formula  case  theory  remark  result
ZnO (wurtzite), Li content 16.7% and B content 16.7% of cation sites  fully relaxed, one Zn₃₂Li₈B₈O₄₈ SQS, uniform switching through the layered hexagonal (P6_3/mmc) structure  LDA  not checked against measurements  barrier height for polarization switching 154.9 meV per formula unit; energy of the switched state relative to the initial state, with the dopant sites unchanged 17.2 meV per formula unit; spontaneous polarization P_s (half the switched charge along c) 91.4 μC/cm²
wurtzite AlN with 16.7% La on the cation sublattice, the La atoms filling neighboring basal planes in turn  no applied stress, Al₄₀La₈N₄₈ supercell, polarization reversed uniformly by way of the layered hexagonal phase  GGA-PBEsol  not checked against measurements  barrier height for polarization switching 332.3 meV per formula unit; energy of the switched state relative to the initial state, with the dopant sites unchanged 0.1 meV per formula unit; spontaneous polarization P_s (half the switched charge along c) 119.8 μC/cm²
Te-alloyed polar Pca2₁ Hf₀.₅Zr₀.₅O₂ with Te on 6.25% of cation sites  unstressed, one Hf₁₅Zr₁₅Te₂O₆₄ SQS, uniform polarization inversion, SA-type oxygen displacement across the cation planes, Pbcm structure on the path  HSE06 on r²SCAN+rVV10 geometries  not checked against measurements  barrier height for polarization switching 185.6 meV per formula unit
Ti-alloyed polar Pca2₁ Hf₀.₅Zr₀.₅O₂ with Ti on 6.25% of cation sites  -3% biaxially strained (111) film, disorder represented by a single Hf₁₅Zr₁₅Ti₂O₆₄ SQS, concerted polarization flip along the tetragonal pathway  GGA-PBEsol  not checked against measurements  barrier height for polarization switching 28.4 meV per formula unit; energy of the switched state relative to the initial state, with the dopant sites unchanged -2.2 meV per formula unit; spontaneous polarization P_s (half the switched charge along c) 60.1 μC/cm²
wurtzite AlN:Hf with 6.25% cation-site substitution and 2.08% of cation sites vacant for charge compensation  fully relaxed, one Al₄₄Hf₃N₄₈ SQS, uniform switching through the layered hexagonal (P6_3/mmc) structure  r²SCAN  not checked against measurements  barrier height for polarization switching 187.3 meV per formula unit; energy of the switched state relative to the initial state, with the dopant sites unchanged 2.5 meV per formula unit; spontaneous polarization P_s (half the switched charge along c) 128.1 μC/cm²
wurtzite GaN with Si on 6.25% of the cation sites and compensating vacancies on 2.08% of the cation sites  stress-free, one quasi-random Ga44Si3N48 cell, uniform polarization reversal through the layered hexagonal structure  HSE06 on r²SCAN+rVV10 geometries  not checked against measurements  barrier height for polarization switching 460.3 meV per formula unit
Al₀.₈₃Sc₀.₁₇N (wurtzite), Gd content 2.08% of cation sites  fully relaxed, one Al₃₉Sc₈GdN₄₈ SQS, uniform switching through the layered hexagonal (P6_3/mmc) structure  r²SCAN  not checked against measurements  barrier height for polarization switching 166.5 meV per formula unit; energy of the switched state relative to the initial state, with the dopant sites unchanged 1.6 meV per formula unit
polar orthorhombic (Pca21) Hf0.5Zr0.5O2 with Al on 3.12% of the cation sites and Ta on 3.12% of the cation sites  stress-free, one quasi-random Hf15Zr15AlTaO64 cell, uniform polarization reversal with oxygen crossing the cation planes, through Pbcm  HSE06 on r²SCAN+rVV10 geometries  not checked against measurements  barrier height for polarization switching 178.6 meV per formula unit
polar orthorhombic (Pca21) HfO2  (011) film at +1% biaxial strain, uniform polarization reversal through the tetragonal structure  HSE06 on r²SCAN+rVV10 geometries  not checked against measurements; the tetragonal structure is no minimum here, so the path may pass by others  barrier height for polarization switching 84.5 meV per formula unit
wurtzite ZnO with Be on 25% of the cation sites  stress-free, one quasi-random Zn36Be12O48 cell, lowest unconstrained path found for polarization reversal in 48 formula units  r²SCAN+rVV10  not checked against measurements  barrier height for polarization switching 52.3 meV per formula unit
Zr-alloyed polar Pca2₁ HfO₂ with Zr on 25% of cation sites  fully relaxed, one Hf₂₄Zr₈O₆₄ SQS, uniform switching through the tetragonal P4_2/nmc structure  LDA  not checked against measurements  barrier height for polarization switching 67.4 meV per formula unit; energy of the switched state relative to the initial state, with the dopant sites unchanged -0.1 meV per formula unit; spontaneous polarization P_s (half the switched charge along c) 56.8 μC/cm²
Al₀.₈₃Sc₀.₁₇N (wurtzite), Ga content 16.7% of cation sites  cell relaxed to zero stress, single Al₃₂Sc₈Ga₈N₄₈ SQS, lowest-energy polarization inversion path found with no imposed uniformity, 48 f.u.  LDA  not checked against measurements  barrier height for polarization switching 79.7 meV per formula unit
Ce-alloyed polar Pca2₁ HfO₂ with Ce on 6.25% of cation sites  (111) layer under equibiaxial strain of 0%, one Hf₃₀Ce₂O₆₄ special quasi-random cell, domain-wall-free switching through Pbcm with oxygen displaced across the cation layers  GGA-PBEsol  not checked against measurements  barrier height for polarization switching 168.6 meV per formula unit; energy of the switched state relative to the initial state, with the dopant sites unchanged -0.1 meV per formula unit; spontaneous polarization P_s (half the switched charge along c) 69.3 μC/cm²
polar Pca2₁ phase of ZrO₂ with 3.12 cat.% Ba and compensating vacancies on 1.56% of O sites  (001)-oriented film at +1% epitaxial strain, biaxial, one Zr₃₁BaO₆₃ special quasirandom structure, uniform switching in which polar layers become spacers and vice versa  GGA-PBEsol  not checked against measurements  barrier height for polarization switching 31.9 meV per formula unit; energy of the switched state relative to the initial state, with the dopant sites unchanged 22.3 meV per formula unit; spontaneous polarization P_s (half the switched charge along c) 45.7 μC/cm²
polar orthorhombic ZrO₂ containing Ce on 12.5% of the cation sites in a planar arrangement, adjacent cation planes normal to the b axis being filled in turn  mechanically free Zr₂₈Ce₄O₆₄ cell, single-domain switching by way of Pbcm, oxygen traversing the cation layers  LDA  not checked against measurements  barrier height for polarization switching 134.7 meV per formula unit; energy of the switched state relative to the initial state, with the dopant sites unchanged -0.3 meV per formula unit; spontaneous polarization P_s (half the switched charge along c) 73.6 μC/cm²
polar Pca2₁ phase of Hf₀.₅Zr₀.₅O₂ with 3.12 cat.% Be and compensating vacancies on 1.56% of O sites  cell relaxed to zero stress, single Zr₁₆Hf₁₅BeO₆₃ SQS, lowest-energy polarization inversion path found with no imposed uniformity, 32 f.u.  LDA  not checked against measurements  barrier height for polarization switching 25.0 meV per formula unit
polar orthorhombic (Pca21) Hf0.5Zr0.5O2 with Y on 6.25% of the cation sites and Ta on 6.25% of the cation sites  stress-free, one quasi-random Hf14Zr14Y2Ta2O64 cell, lowest unconstrained path found for polarization reversal in 32 formula units  GGA-PBEsol  not checked against measurements  barrier height for polarization switching 45.2 meV per formula unit
polar Pca2₁ phase of Hf₀.₅Zr₀.₅O₂ with 6.25 cat.% Gd and compensating vacancies on 1.56% of O sites  (001) layer under equibiaxial strain of -3%, one Hf₁₅Zr₁₅Gd₂O₆₃ special quasi-random cell, domain-wall-free switching through Pbcm with oxygen displaced across the cation layers  HSE06 on r²SCAN+rVV10 geometries  not checked against measurements  barrier height for polarization switching 130.8 meV per formula unit
GaN (wurtzite), Zn content 25% and Ti content 25% of cation sites  cell relaxed to zero stress, single Ga₂₄Zn₁₂Ti₁₂N₄₈ SQS, lowest-energy polarization inversion path found with no imposed uniformity, 48 f.u.  LDA  not checked against measurements  barrier height for polarization switching 90.5 meV per formula unit
polar Pca2₁ phase of ZrO₂ with 3.12 cat.% Sr and compensating vacancies on 1.56% of O sites  (001) film, in-plane biaxial strain +2%, a single quasi-random Zr₃₁SrO₆₃ configuration, best (lowest) unconstrained path found for reversing P in 32 f.u.  LDA  not checked against measurements; the path passes a structure below both polar states; its saddle is one of uniform reversal  barrier height for polarization switching 24.8 meV per formula unit
polar Pca2₁ phase of Hf₀.₅Zr₀.₅O₂ with 6.25 cat.% Mn and compensating vacancies on 3.12% of O sites  cell relaxed to zero stress, single Hf₁₅Zr₁₅Mn₂O₆₂ SQS, lowest-energy polarization inversion path found with no imposed uniformity, 32 f.u.  r²SCAN  not checked against measurements  barrier height for polarization switching 37.4 meV per formula unit
polar orthorhombic (Pca21) HfO₂ with Lu on 6.25% of the cation sites and Ta on 6.25% of the cation sites  fully relaxed, one Hf₂₈Lu₂Ta₂O₆₄ SQS, uniform switching through the tetragonal P4_2/nmc structure  HSE06 on r²SCAN+rVV10 geometries  not checked against measurements  barrier height for polarization switching 74.0 meV per formula unit
polar Pca2₁ phase of Hf₀.₅Zr₀.₅O₂ with 6.25 cat.% Sc and compensating vacancies on 1.56% of O sites  (111) film, in-plane biaxial strain -1%, a single quasi-random Hf₁₅Zr₁₅Sc₂O₆₃ configuration, best (lowest) unconstrained path found for reversing P in 32 f.u.  LDA  not checked against measurements  barrier height for polarization switching 33.6 meV per formula unit
wurtzite GaN with 50% Sc on the cation sublattice, the Sc atoms filling neighboring basal planes in turn  stress-free Ga₂₄Sc₂₄N₄₈ supercell, lowest-barrier unconstrained polarization reversal pathway found in 48 f.u.  r²SCAN  not checked against measurements  barrier height for polarization switching 72.2 meV per formula unit